Calculated properties

| Crystal | Space group | System | Theory | Remark | Result |
|---|---|---|---|---|---|
| S<sub>10</sub>V<sub>4</sub>Zr | P-3m1 | -2% biaxial strain parallel to (0001) | PBEsol+DMFT | - | largest screened d-shell local moment in the paramagnetic phase 0.536 μB; largest instantaneous d-electron local moment 1.854 μB; mass enhancement m*/m 1.476 |
| D022 vanadium trialuminide | - | +2% biaxial strain in (110), no Poisson relaxation | PBEsol+DMFT | - | largest screened d-shell local moment in the paramagnetic phase 0.197 μB; largest instantaneous d-electron local moment 1.867 μB; mass enhancement m*/m 1.283 |
| TiGe2O6 | P-31m | - | PBEsol+DMFT | - | largest screened d-shell local moment in the paramagnetic phase 0.041 μB; largest instantaneous d-electron local moment 1.131 μB |
| Ti3S3Se2Te | P3m1 | - | PBEsol+DMFT | - | largest screened d-shell local moment in the paramagnetic phase 0.162 μB; largest instantaneous d-electron local moment 1.539 μB; mass enhancement m*/m 1.145 |
| As<sub>3</sub>Fe<sub>5</sub>Sb | Imm2 | +6.75% [001]/[100] shear strain | PBEsol+DMFT | - | largest screened d-shell local moment in the paramagnetic phase 1.420 μB; largest instantaneous d-electron local moment 2.136 μB; mass enhancement m*/m 2.502 |
| Cl<sub>6</sub>NbRb<sub>2</sub> | Fm-3m | - | PBEsol+DMFT | - | largest screened d-shell local moment in the paramagnetic phase 0.909 μB; largest instantaneous d-electron local moment 1.593 μB |
| AgCo<sub>7</sub> | Fm-3m | - | PBEsol+DMFT | - | largest screened d-shell local moment in the paramagnetic phase 1.079 μB; largest instantaneous d-electron local moment 1.706 μB; mass enhancement m*/m 3.176 |
| Mn<sub>4</sub>N (tetramanganese nitride) | Pm-3m | -0.8% axial strain in the [111] direction | PBEsol+DMFT | - | largest screened d-shell local moment in the paramagnetic phase 2.983 μB; largest instantaneous d-electron local moment 3.346 μB |
| C<sub>6</sub>Cs<sub>2</sub>FeLiN<sub>6</sub> | Fm-3m | - | PBEsol+DMFT | - | largest screened d-shell local moment in the paramagnetic phase 0.929 μB; largest instantaneous d-electron local moment 1.614 μB |
| Co<sub>2</sub>FeMn<sub>3</sub>Ni<sub>6</sub> | Pmm2 | -1% biaxial strain parallel to (001) | PBEsol+DMFT | - | largest screened d-shell local moment in the paramagnetic phase 3.071 μB; largest instantaneous d-electron local moment 3.353 μB |
| NbTe<sub>4</sub>Ti<sub>2</sub> | C2/m | - | PBEsol+DMFT | - | largest screened d-shell local moment in the paramagnetic phase 0.637 μB; largest instantaneous d-electron local moment 1.857 μB; mass enhancement m*/m 1.590 |
| V3N | P6322 | - | PBEsol+DMFT | - | largest screened d-shell local moment in the paramagnetic phase 0.258 μB; largest instantaneous d-electron local moment 1.867 μB; mass enhancement m*/m 1.352 |
| FeGaRu | Cm | - | PBEsol+DMFT | not the ground state | largest screened d-shell local moment in the paramagnetic phase 1.966 μB; largest instantaneous d-electron local moment 2.435 μB |
| GaHgMn<sub>2</sub> | P4/mmm | - | PBEsol+DMFT | - | largest screened d-shell local moment in the paramagnetic phase 3.162 μB; largest instantaneous d-electron local moment 3.385 μB |
| Al<sub>4</sub>Cu<sub>5</sub>Ni | P3m1 | - | PBEsol+DMFT | - | largest screened d-shell local moment in the paramagnetic phase 0.238 μB; largest instantaneous d-electron local moment 0.983 μB; mass enhancement m*/m 1.327 |
| CoFe<sub>4</sub>IrSi<sub>2</sub> | P-4m2 | - | PBEsol+DMFT | - | largest screened d-shell local moment in the paramagnetic phase 2.461 μB; largest instantaneous d-electron local moment 2.691 μB |
| Cl<sub>4</sub>FK<sub>2</sub>Mn | P4/mmm | - | PBEsol+DMFT | - | largest screened d-shell local moment in the paramagnetic phase 4.135 μB; largest instantaneous d-electron local moment 4.219 μB |
| Co<sub>2</sub>Mn<sub>2</sub>Y | I4/mmm | lattice fixed to that of YTi<sub>2</sub>Co<sub>2</sub> | PBEsol+DMFT | - | largest screened d-shell local moment in the paramagnetic phase 3.208 μB; largest instantaneous d-electron local moment 3.453 μB |
| Co<sub>7</sub>Fe<sub>2</sub>Pt<sub>3</sub> | C2/m | - | PBEsol+DMFT | - | largest screened d-shell local moment in the paramagnetic phase 2.536 μB; largest instantaneous d-electron local moment 2.789 μB |
| Co<sub>2</sub>C (dicobalt carbide) | Pnnm | - | PBEsol+DMFT | - | largest screened d-shell local moment in the paramagnetic phase 0.221 μB; largest instantaneous d-electron local moment 1.452 μB; mass enhancement m*/m 1.518 |
| CdMnPSr | P4/nmm | lattice fixed to that of SrMnZnP | PBEsol+DMFT | - | largest screened d-shell local moment in the paramagnetic phase 1.941 μB; largest instantaneous d-electron local moment 2.628 μB |
| Mg3MoN4 | Pmn21 | - | PBEsol+DMFT | - | largest screened d-shell local moment in the paramagnetic phase 0.029 μB; largest instantaneous d-electron local moment 1.648 μB |
| Cu2MnSnS4 | Fmm2 | - | PBEsol+DMFT | - | largest screened d-shell local moment in the paramagnetic phase 4.688 μB; largest instantaneous d-electron local moment 4.723 μB |
| CrSe<sub>4</sub>Zn<sub>2</sub> | P-42m | - | PBEsol+DMFT | - | largest screened d-shell local moment in the paramagnetic phase 2.201 μB; largest instantaneous d-electron local moment 2.679 μB |
| RhBiS | P213 | at 3 GPa | PBEsol+DMFT | - | largest screened d-shell local moment in the paramagnetic phase 0.000 μB; largest instantaneous d-electron local moment 1.168 μB |
| FePt6Cd | P4/mmm | - | PBEsol+DMFT | - | largest screened d-shell local moment in the paramagnetic phase 2.836 μB; largest instantaneous d-electron local moment 2.990 μB |
| Co4Cu3 | I4/mmm | - | PBEsol+DMFT | - | largest screened d-shell local moment in the paramagnetic phase 0.850 μB; largest instantaneous d-electron local moment 1.615 μB; mass enhancement m*/m 2.406 |
| Lu4FeZn3 | P4/mmm | - | PBEsol+DMFT | - | largest screened d-shell local moment in the paramagnetic phase 0.633 μB; largest instantaneous d-electron local moment 1.816 μB; mass enhancement m*/m 1.200 |
| AlCoLiNb | F-43m | - | PBEsol+DMFT | - | largest screened d-shell local moment in the paramagnetic phase 0.037 μB; largest instantaneous d-electron local moment 1.761 μB |
| B2 MnNi | Pm-3m | - | PBEsol+DMFT | - | largest screened d-shell local moment in the paramagnetic phase 3.478 μB; largest instantaneous d-electron local moment 3.640 μB |
| Co<sub>2</sub>Cu<sub>3</sub>NiSn<sub>2</sub> | Pm | +1% axial strain in the [001] direction | PBEsol+DMFT | - | largest screened d-shell local moment in the paramagnetic phase 0.631 μB; largest instantaneous d-electron local moment 1.496 μB; mass enhancement m*/m 1.748 |
| AlFeOsTi | F-43m | - | PBEsol+DMFT | - | largest screened d-shell local moment in the paramagnetic phase 0.616 μB; largest instantaneous d-electron local moment 1.827 μB; mass enhancement m*/m 1.485 |